{"formula": "orthorhombic BaNb8O14", "sg": "#55", "case": "(010) slab, outermost layer O, subsurface half a plane of O and 2 Nb", "xc": "r2SCAN", "outward relaxation of surface O atoms relative to the slab center [Å]": -0.31}
{"formula": "tetragonal BiFS2Sr", "sg": "#129", "case": "self-trapped hole (STH)", "xc": "r2SCAN+rVV10", "remark": "By its imaginary polar vibration the perfect crystal would distort at 0 K, and these numbers are for the undistorted form; no self-trapped carrier was found", "E_trap [eV]": 0.00}
{"formula": "CdTe", "case": "interstitial magnesium diffusion, doubly positive", "xc": "r2SCAN", "remark": "this method missed its lab check", "3D migration barrier [eV]": 0.60}
{"formula": "Sc2Mo3O12", "sg": "Pbcn", "case": "C on O's site, site 8d at 0.17 0.36 0.2", "xc": "r2SCAN with HSE06 band edges", "remark": "further charges may be stable", "unpaired-electron count n_unp at a net charge of +4": 0.00, "unpaired-electron count n_unp at a net charge of +3": 1, "unpaired-electron count n_unp at a net charge of +2": 0.00, "unpaired-electron count n_unp at a net charge of +1": 1, "unpaired-electron count n_unp at a net charge of 0": 0.00, "unpaired-electron count n_unp at a net charge of -1": 1}
{"formula": "tetragonal K2O12P4Sr", "sg": "#82", "case": "potassium vacancy (VK)", "xc": "r2SCAN with HSE06 band edges", "remark": "further charges may be stable", "emission linewidth at 300 K for electron capture by the 0 charge state [eV]": 0.87}
{"formula": "Cs2LiScCl6", "sg": "R-3m", "case": "Ba on Cs's site, site 6c at 0 0 0.13", "xc": "r2SCAN+rVV10 with HSE06 band edges", "remark": "further charges may be stable", "unpaired-electron count n_unp at a net charge of +1": 0.00, "unpaired-electron count n_unp at a net charge of 0": 1}
{"formula": "hexagonal Ca2Cu6La", "sg": "#191", "case": "(0001) slab, outermost layer half a plane of Ca2La, subsurface 6 Cu", "xc": "r2SCAN", "outward relaxation of surface Ca atoms relative to the slab center [Å]": -0.28, "outward relaxation of surface La atoms relative to the slab center [Å]": -0.29}
{"formula": "rhombohedral F6TiZn", "sg": "#148", "case": "sulfur substitutional on fluorine (SF), in the growth that favours it most", "xc": "r2SCAN with HSE06 band edges", "remark": "further charges may be stable", "formation energy (EF = Eg/2) [eV]": 2.12}